Q: What does HSE06@PBE give for a P-on-S substitution (P_{S}) in orthorhombic silicon disulfide in Ibam, orthorhombic (1 in 24)?
A: The theoretical gap between filled and empty levels is 1.767 eV, the net spin moment of the cell is 1 μB and the largest spin moment on one atom is 0.265 μB.

Q: What does HSE06 give for an As-on-Se substitution (As_{Se}) (next to 3 Cd and 1 Mg) in MgCd2ZnSe4 in R3m, rhombohedral (25% As)?
A: The theoretical gap between filled and empty levels is 0.000 eV.

Q: What does PBE give for Ge substituting for P (next to 1 In and 3 Tl) in TlInP2 in Cm (under -2% of biaxial strain in the (11-20) plane ({110} on the underlying cubic axes), 12.5% Ge)?
A: The theoretical gap between filled and empty levels is 0.000 eV.

Q: What does LDA give for In3P2Sb in P3m1, trigonal?
A: The theoretical gap between filled and empty levels is 0.000 eV.

Task: estimate the LDA result for P substituting for Ge in Si3Ge in Imm2 (1 in 8).
Answer: theoretical gap between filled and empty levels 0.000 eV

Task: estimate the PBE+D4 result for a neutral As-on-In antisite (next to 2 As and 2 Sb) in In2AlGaAs3Sb in Pm (32-atom cell).
Answer: theoretical gap between filled and empty levels 0.000 eV

Task: estimate the PBEsol result for a Br-on-S substitution (Br_{S}) (site 1 of 4) in KCrAs2S7 in C2, monoclinic (1 in 21).
Answer: theoretical gap between filled and empty levels 0.000 eV

Q: What does PBEsol give for SnGe2Si2 in Cm, monoclinic?
A: The theoretical gap between filled and empty levels is 0.188 eV and the theoretical widest gap near the Fermi level is 0.211 eV.

Q: What does r²SCAN+rVV10 give for a Sb-on-Te substitution (Sb_{Te}) (site 4 of 7) in W4SeTe7 in Cm, monoclinic (14.3% Sb)?
A: The theoretical gap between filled and empty levels is 0.000 eV.

Q: What does HSE06 give for a neutral Ga vacancy in ScGaAlN3 in P3m1 (24-atom cell) (remark: doubtful: the step to a band edge, which was taken from another method's bands, may not hold here)?
A: The theoretical gap between filled and empty levels is 0.000 eV.

Q: What does PBEsol give for a F-on-O substitution (F_{O}) (next to 1 Zr) in PZT 50/50 in P4mm, tetragonal (1 in 24)?
A: The theoretical gap between filled and empty levels is 0.000 eV.

Q: What does PBEsol give for a Sb-on-Se substitution (Sb_{Se}) in NaCl-type tin monoselenide (25% Sb)?
A: The theoretical gap between filled and empty levels is 0.000 eV.

Task: estimate the LDA result for a Sn-on-Au substitution (Sn_{Au}) in sodium tetrafluoroaurate in I4/mcm, tetragonal (1 in 4).
Answer: theoretical gap between filled and empty levels 0.514 eV

Q: What does optB88-vdW give for a neutral Ge-site vacancy (V_{Ge}) (site 3 of 11) in Ge11Si in P1, triclinic (24-atom cell)?
A: The theoretical gap between filled and empty levels is 0.000 eV.

Q: What does HSE06 give for TaNbP2 in Imm2 (under -2% of biaxial strain in the (001) plane ({001} on the underlying tetragonal axes))?
A: The theoretical gap between filled and empty levels is 0.186 eV.

Task: estimate the r²SCAN+D3(BJ)-ATM result for a N-on-S substitution (N_{S}) (site 3 of 3) in zirconium trisulfide in P21/m, monoclinic (under +2% of biaxial strain in the (001) plane, 1 in 24).
Answer: theoretical gap between filled and empty levels 0.854 eV